Computed values

At the optB88-vdW//rev-vdW-DF2 level, the reaction H2O* + O* → 2 OH* on Si-terminated tetragonal MoSi2(112) precovered with 14.5 O per nm² (1.24 nm² cell) (remark: the same calculation in rev-vdW-DF2 missed its lab check on clean surfaces' barriers; the surface itself rearranges; the layer rearranges into a lower form than its reference; the layer has a lower arrangement that the search missed; may include a further rebuilding of the surface) shows a reverse activation barrier from the separately adsorbed products of 0.24 eV.